{"compound": "trigonal Sn3Pb3S2Se4", "space_group": "P-3m1, #164", "system": "(10-10)-oriented surface, t_film = 3.6 Å", "method": "LDA", "remark": "doubtful: it includes the strain energy of another functional's geometry", "surface energy [J/m2]": 0.57}
{"compound": "monoclinic indium aluminum phosphide In3Al2P5", "space_group": "C2, #5", "system": "(100)-oriented surface, t_film = 13.5 Å", "method": "GGA-PBEsol", "surface energy [J/m2]": 1.41}
{"compound": "CeCuOTe", "space_group": "P4/nmm", "system": "(100) surface, 6.0 Å film", "method": "GGA-PBEsol", "surface energy [J/m2]": 0.72}
{"compound": "rhombohedral Co3Al4 intermetallic", "space_group": "R-3m, #166", "system": "(0001)-oriented surface, t_film = 12.8 Å", "method": "WC", "remark": "doubtful: it includes the strain energy of another functional's geometry", "surface energy [J/m2]": 1.83}
{"compound": "monoclinic AuCsTeSe2", "space_group": "C2/c, #15", "system": "(001)-oriented surface, t_film = 7.3 Å", "method": "r²SCAN", "surface energy [J/m2]": 0.11}
{"compound": "monoclinic yttrium zirconium nitride YZr5N6", "space_group": "C2/m, #12", "system": "(010)-oriented surface, t_film = 9.7 Å", "method": "MS-PBEl", "remark": "doubtful: it includes the strain energy of another functional's geometry", "surface energy [J/m2]": 2.75}
{"compound": "monoclinic calcium zinc arsenide Ca3Zn2As4", "space_group": "C2/m, #12", "system": "(010)-oriented surface, t_film = 6.2 Å", "method": "HSE", "remark": "doubtful: it includes the strain energy of another functional's geometry", "surface energy [J/m2]": 0.86}
{"compound": "hexagonal nickel tin antimonide Ni2SnSb", "space_group": "P-6m2, #187", "system": "(11-20)-oriented surface, t_film = 3.9 Å", "method": "r2SCAN+rVV10", "surface energy [J/m2]": 1.24}
{"compound": "tetragonal Ra2TeF2", "space_group": "I4/mmm, #139", "system": "(100)-oriented surface, t_film = 8.9 Å", "method": "PET-MAD-S 1.6 (machine-learned potential)", "surface energy [J/m2]": 0.60}
{"compound": "hexagonal magnesium yttrium platinum silicide Mg3Y3PtSi2", "space_group": "P-62m, #189", "system": "(10-10)-oriented surface, t_film = 18.6 Å", "method": "HISS+SOC", "remark": "doubtful: it includes the strain energy of another functional's geometry", "surface energy [J/m2]": 1.40}
{"compound": "hexagonal PtPd5 intermetallic", "space_group": "P-6m2, #187", "system": "(11-20)-oriented surface, t_film = 4.1 Å", "method": "GGA-PBEsol", "surface energy [J/m2]": 2.04}
{"compound": "monoclinic scandium lead bismuth oxide ScPb2BiO6", "space_group": "P2_1/c, #14", "system": "(010)-oriented surface, t_film = 11.7 Å", "method": "HSE", "surface energy [J/m2]": 0.81}
{"compound": "monoclinic Y3Au4Ga2 intermetallic", "space_group": "C2/m, #12", "system": "(001)-oriented surface, t_film = 7.7 Å", "method": "GGA-PBEsol", "surface energy [J/m2]": 1.18}
{"compound": "hexagonal yttrium copper silicide YCuSi", "space_group": "P6_3/mmc, #194", "system": "(11-20)-oriented surface, t_film = 8.2 Å", "method": "r2SCAN+D3(BJ)-ATM", "surface energy [J/m2]": 1.89}
{"compound": "trigonal magnesium cadmium zinc telluride MgCdZn2Te4", "space_group": "P3m1, #156", "system": "(11-20)-oriented surface, t_film = 4.4 Å", "method": "r2SCAN+rVV10", "surface energy [J/m2]": 0.33}
{"compound": "tetragonal Co4NiIn5 intermetallic", "space_group": "P4/mmm, #123", "system": "(110)-oriented surface, t_film = 4.4 Å", "method": "GGA-PBEsol", "surface energy [J/m2]": 1.20}